Li5Hg3 [P4/mmm] / r²SCAN+rVV10 / magnetic moment 0.00 μB/atom
Ba2HfTiO6 [P4mm] / r2SCAN / magnetic moment 0.00 μB/atom
rhombohedral SCl<sub>6</sub> [R-3, rhombohedral] / r²SCAN+rVV10 / magnetic moment 0.00 μB/atom
trigonal V<sub>2</sub>O<sub>5</sub> [P321, trigonal] / r²SCAN+rVV10 / magnetic moment 0.00 μB/atom